First-principles data

DFT (PBEsol) predicts that CuCs3O (space group P6_3/mmc) (+1% [1-100] uniaxial strain) has a strain-induced change in total energy of 0.107 meV/atom. MACE-MPA-0 (machine-learned potential) gives Si4C3Ge (space group Cm) (-4.5% uniaxial deformation along [100], cell otherwise fixed) a strain-induced change in total energy of 25.51 meV/atom and a σ (uniaxial, tension positive) of -14.69 GPa. rSCAN gives MoN (space group P6_3/mmc) ((0001) biaxial strain, ε = -2%) (remark: doubtful: it includes the strain energy of another functional's geometry) a strain-induced change in total energy of 31.25 meV/atom. rigid-ion Morse (force field) predicts that CaSrO2 (space group P-6m2) (+1% [1-100] uniaxial strain) has a strain-induced change in total energy of 0.507 meV/atom and a σ (uniaxial, tension positive) of 1.080 GPa. DFT (PBEsol) gives SrBaO2 (space group R-3m) ((11-20) biaxial strain, ε = -2.4%) a strain-induced change in total energy of 11.49 meV/atom and a mean in-plane stress σ_∥ (positive = tensile) of -4.070 GPa. MACE-MPA-0 (machine-learned potential) predicts that tetragonal PtS (+3% (100) biaxial strain, out-of-plane dimension fixed) has a strain-induced change in total energy of 33.24 meV/atom and a mean in-plane stress σ_∥ (positive = tensile) of 8.680 GPa. PET-OMAD-S (machine-learned potential) gives Al2InSb3 (space group P1) (+4.5% [001] uniaxial strain) a strain-induced change in total energy of 12.28 meV/atom and a σ (uniaxial, tension positive) of 2.823 GPa. r2SCAN meta-GGA gives SnTiBa2O6 (space group P4/mmm) (+2.4% uniaxial deformation along [001], cell otherwise fixed) a strain-induced change in total energy of 6.765 meV/atom and a σ (uniaxial, tension positive) of 6.459 GPa. SevenNet-l3i5+D3(BJ) (machine-learned potential) predicts that gray As (space group R-3m) (+2.4% uniaxial strain along [1-100], other dimensions held) has a strain-induced change in total energy of 4.108 meV/atom and a σ (uniaxial, tension positive) of 2.531 GPa. DFT (PBE) predicts that SiGe (space group Pmma) (-0.5% biaxial strain in the (001) plane) has a strain-induced change in total energy of 0.558 meV/atom and a mean in-plane stress σ_∥ (positive = tensile) of -0.735 GPa. r2SCAN meta-GGA gives HfZr2TiO8 (space group I-42m) (-1% biaxial strain in the (110) plane) a strain-induced change in total energy of 0.976 meV/atom and a mean in-plane stress σ_∥ (positive = tensile) of -1.498 GPa. r2SCAN meta-GGA gives cubic Pb2MgTeO6 ((001) biaxial strain, ε = +0.75%) a strain-induced change in total energy of 1.038 meV/atom and a mean in-plane stress σ_∥ (positive = tensile) of 1.720 GPa. DFT-LDA gives GaIn3TeSe3 (space group Cm) (-1% [001] uniaxial strain) a strain-induced change in total energy of 0.514 meV/atom and a σ (uniaxial, tension positive) of -0.581 GPa. DFT (PBEsol) predicts that GaScGeSiO7 (space group P1) ((001) biaxial strain, ε = -2%) has a strain-induced change in total energy of 6.774 meV/atom and a mean in-plane stress σ_∥ (positive = tensile) of -4.876 GPa. rigid-ion Morse (force field) gives Zn4GeSiO8 (space group I-4) (+1% [110] uniaxial strain) a strain-induced change in total energy of 0.345 meV/atom and a σ (uniaxial, tension positive) of 0.952 GPa. PET-MAD-S 1.6 (machine-learned potential) gives ZrSrN2 (space group R-3m) (-2.4% (0001) biaxial strain, out-of-plane dimension fixed) a strain-induced change in total energy of 21.87 meV/atom and a mean in-plane stress σ_∥ (positive = tensile) of -10.55 GPa. rigid-ion Morse (force field) gives ZrTiSrBaO6 (space group F-43m) (-2.4% (001) biaxial strain, out-of-plane dimension fixed) a strain-induced change in total energy of 21.01 meV/atom and a mean in-plane stress σ_∥ (positive = tensile) of -11.21 GPa. LAK predicts that a sheet of MoS2 (+1% biaxial strain in its plane) has a strain-induced change in total energy of 3.038 meV/atom and an average in-plane stress (tensile positive) of 1.569 N/m. DFT (PBEsol) predicts that fluorite CdF2 (-3% [110] uniaxial strain) has a strain-induced change in total energy of 2.924 meV/atom and a σ (uniaxial, tension positive) of -2.232 GPa. PET-OMAD-S+D3(BJ) (machine-learned potential) predicts that Ge5SiN8 (space group I-4) (-4.5% (100) biaxial strain, out-of-plane dimension fixed) has a strain-induced change in total energy of 61.84 meV/atom and a mean in-plane stress σ_∥ (positive = tensile) of -21.14 GPa. EAM (force field) predicts that L10 NiFe (+2% (001) biaxial strain, out-of-plane dimension fixed) has a strain-induced change in total energy of 15.98 meV/atom and a mean in-plane stress σ_∥ (positive = tensile) of 11.48 GPa. DFT (PBEsol) predicts that hexagonal LiO (space group P63/mmc) (+0.8% uniaxial strain along [11-20]) has a strain-induced change in total energy of 0.237 meV/atom and a σ (uniaxial, tension positive) of 1.154 GPa. PBEsol+D3(BJ) predicts that SnMg2SiO6 (space group R3) ((0001) biaxial strain, ε = +3%) has a strain-induced change in total energy of 23.54 meV/atom and a mean in-plane stress σ_∥ (positive = tensile) of 12.43 GPa. DFT (PBE) gives YSc2N3 (space group C2/m) (+2% biaxial strain in the (100) plane) a strain-induced change in total energy of 12.21 meV/atom and a mean in-plane stress σ_∥ (positive = tensile) of 7.833 GPa.